{"formula": "Pt₂NiSi₆", "sg": "P3̄m1", "xc": "PBE", "electronic density of states near the Fermi level (within about 0.2 eV) [states/eV per atom]": 0.308}
{"formula": "orthorhombic ruthenium diboride", "case": "under uniaxial strain of +1% in the [001] direction", "xc": "AM05", "electronic density of states near the Fermi level (within about 0.2 eV) [states/eV per atom]": 0.217}
{"formula": "CdZn5As4", "sg": "P-42m", "xc": "PBEsol", "remark": "doubtful", "electronic density of states near the Fermi level (within about 0.2 eV) [states/eV per atom]": 0.182}
{"formula": "TiW₂Ta₂", "sg": "Cm", "case": "under uniaxial strain of -3.6% in the [001] direction", "xc": "r²SCAN", "electronic density of states near the Fermi level (within about 0.2 eV) [states/eV per atom]": 1.036}
{"formula": "Ru2PtCoSi4", "sg": "Pm", "xc": "PW91", "electronic density of states near the Fermi level (within about 0.2 eV) [states/eV per atom]": 0.377}
{"formula": "AlVGe₂", "sg": "R3m", "case": "P = 5 GPa", "xc": "PBEsol", "remark": "doubtful", "electronic density of states near the Fermi level (within about 0.2 eV) [states/eV per atom]": 0.648}
{"formula": "Ca₂Y₂CAs₂", "sg": "P6̄m2", "case": "shear strain of +4.5% between the [0001] and [11̄00] directions", "xc": "PBEsol", "remark": "doubtful", "electronic density of states near the Fermi level (within about 0.2 eV) [states/eV per atom]": 0.107}
{"formula": "Ag₂NiSn", "sg": "P4/nmm", "case": "-1.5% (001) biaxial strain", "xc": "PBEsol", "electronic density of states near the Fermi level (within about 0.2 eV) [states/eV per atom]": 0.475, "average in-plane stress (tensile positive) [GPa]": -1.104}
{"formula": "ZrTiSi2", "sg": "Pmmm", "xc": "r²SCAN", "electronic density of states near the Fermi level (within about 0.2 eV) [states/eV per atom]": 0.465, "Fermi velocity averaged over the Fermi surface [10⁵ m/s]": 4.779}
{"formula": "TiNbN₂", "sg": "I4₁/amd", "xc": "r²SCAN", "electronic density of states near the Fermi level (within about 0.2 eV) [states/eV per atom]": 0.444, "energy relative to the Pmm2 phase [meV atom⁻¹]": -105.4}
{"formula": "RuRhAl₂", "sg": "P4/mmm", "xc": "WC", "electronic density of states near the Fermi level (within about 0.2 eV) [states/eV per atom]": 0.397, "Fermi velocity averaged over the Fermi surface [10⁵ m/s]": 5.897}
{"formula": "Nb₂Se₅", "sg": "I4/mmm", "case": "P = 7.5 GPa", "xc": "PBE", "electronic density of states near the Fermi level (within about 0.2 eV) [states/eV per atom]": 0.691}
{"formula": "CuNiCl₄", "sg": "Cmmm", "case": "lattice fixed to that of CuFeCl₄", "xc": "PBE", "electronic density of states near the Fermi level (within about 0.2 eV) [states/eV per atom]": 0.577, "spin polarisation near the Fermi level [%]": 76.32, "maximum local spin moment [μB]": 1.208}
{"formula": "ordered W₀.₇₅Mo₀.₂₅", "sg": "Cmmm", "xc": "r²SCAN", "electronic density of states near the Fermi level (within about 0.2 eV) [states/eV per atom]": 0.437, "Fermi velocity averaged over the Fermi surface [10⁵ m/s]": 7.853}
{"formula": "hcp zinc", "case": "P = 6 GPa", "xc": "PBEsol", "electronic density of states near the Fermi level (within about 0.2 eV) [states/eV per atom]": 0.172, "Fermi velocity averaged over the Fermi surface [10⁵ m/s]": 14.76, "melting temperature Tm [K]": 913.0, "expt.": "Zn (P63/mmc) at ambient pressure: melting point 692 K (0.08% Pb)"}
{"formula": "ordered Zr₀.₅Ti₀.₅TaSi₂", "sg": "Pmm2", "xc": "r²SCAN", "electronic density of states near the Fermi level (within about 0.2 eV) [states/eV per atom]": 0.479}